Simulation summary

Task: estimate the DFT (PBEsol) result for the band of the symmetric Si-Cl stretch of Cl bonded to Si (one mode per cell) at the reacting site after the step O-H* + Si2Cl6 → O-Si(SiCl3)Cl2* + HCl (SiCl3 = trichlorosilyl) on amorphous SiO₂ with a surface OH density of 4.1 nm⁻² (cell area 1.5 nm²) (remark: one small patch, and a learned potential made the glass; the product may have lower forms).
Answer: avg. bond length (stretching bonds) 2.044 angstrom

Q: What does rev-vdW-DF2 give for the band of the Hf-Cl stretch of Cl bonded to Ge and Hf (one mode per cell) at the reacting site after the step HfCl4 → HfCl3* + Cl* on pristine Ge(100) in the p(2×2) asymmetric-dimer structure (cell area 1.3 nm²) (remark: the product may have lower forms)?
A: The avg. bond length (stretching bonds) is 2.442 angstrom.

Task: estimate the rev-vdW-DF2 result for the band of the N-H stretch of NH bonded to Hf and Si (one mode per cell) at the reacting site after the step N-H* + HfCl4 → N-HfCl3* + HCl on NH₂/H-terminated Si(100)-(2×1) (one of each per dimer, all NH₂ on the same side of the dimer row) (cell area 1.2 nm²) (remark: the product may have lower forms).
Answer: avg. bond length (stretching bonds) 1.031 angstrom

Q: What does rev-vdW-DF2 give for the band of the O-H stretch of hydrogen-bonded OH bonded to two Al (7 modes per cell) on hydroxylated α-Al₂O₃(0001) (15.3 bridging OH/nm²) (cell area 1.4 nm²)?
A: The avg. bond length (stretching bonds) is 0.986 angstrom.

Q: What does rev-vdW-DF2 give for the band of the less bonded N-H stretch of hydrogen-bonded NH2 bonded to Si (one mode per cell) at the reacting site after the step N-H* + Hf(NMe2)4 → N-Hf(NMe2)3* + HNMe2 on β-Si₃N₄(0001) covered with NH₂ (6.0 nm⁻²) and NH (6.0 nm⁻²) (cell area 1.5 nm²) (remark: the product may have lower forms)?
A: The avg. bond length (stretching bonds) is 1.019 angstrom.

Q: What does rev-vdW-DF2 give for the band of the symmetric Si-Cl stretch of Cl bonded to Si (mixed with the Si-Si stretch of SiH bonded to two Cl and Si; one mode per cell) at the reacting site after the step SiH2Cl2(g) → SiHCl2* + H* (at the two atoms of one dimer (bare Si and bare Si)) on clean Si0.75Ge0.25(001)-2×1 (2.4 nm² cell) (remark: the product may have lower forms)?
A: The avg. bond length (stretching bonds) is 2.074 angstrom.

Q: What does r2SCAN+rVV10 give for the band of the antisymmetric C-H stretch of CH3 bonded to N (the lower in wavenumber of 2 such; 9 modes per cell) at the reacting site after the step Si-H* + Hf(NMe2)4 → Si-Hf(NMe2)3* + HNMe2 on Si₀.₅Ge₀.₅(100)-(2×1) with the single dangling bond of every dimer atom passivated by H (cell area 1.2 nm²) (remark: one random arrangement of the alloy; the product may have lower forms)?
A: The avg. bond length (stretching bonds) is 1.101 angstrom and the Cartesian IFC between the bonded atoms in the bond direction is 27.5 eV/Å².

Q: What does r2SCAN+rVV10 give for the band of the antisymmetric Ge-H stretch of GeH3 bonded to Si (4 modes per cell) at the reacting site after the step Ge2H6(g) → GeH3* + GeH3* (at the two atoms of one dimer (bare Si and bare Si)) on otherwise H-covered Si0.25Ge0.75(001)-2×1 (2.5 nm² cell) (remark: the product may have lower forms)?
A: The avg. bond length (stretching bonds) is 1.530 angstrom and the Cartesian IFC between the bonded atoms in the bond direction is 15.6 eV/Å².

Task: estimate the rev-vdW-DF2 result for the band of the N-H stretch of weakly hydrogen-bonded NH bonded to Al and Si (one mode per cell) at the reacting site after the step N-H* + SiMe3(NMe2) → N-SiMe3* + HNMe2 on (101̄0) face of AlN whose topmost Al atoms each carry one NH₂ and whose topmost N atoms each carry one H (cell area 0.9 nm²) (remark: the product may have lower forms).
Answer: avg. bond length (stretching bonds) 1.032 angstrom

Task: estimate the rev-vdW-DF2 result for the band of the antisymmetric Hf-O stretch of O bonded to three Hf (mixed with the skeletal bend at Hf bonded to Cl and six O; one mode per cell) at the reacting site before the step O-HfCl3* + H2O → O-HfCl2(OH)* + HCl (earlier: HfCl4 binds at O-H and loses Cl as HCl) on hydroxylated monoclinic HfO2(-111), with 2.3 terminal OH and 2.3 bridging OH per nm² (1.3 nm² cell).
Answer: avg. bond length (stretching bonds) 2.030 angstrom